Calculated properties

LaInF6 (space group Fm-3m), -1% biaxial strain in the (001) plane by DFT-HSE06 => calculated smallest direct gap 8.441 eV, energy relative to the unstrained cell 2.804 meV/atom, mean in-plane stress, positive in tension -2.155 GPa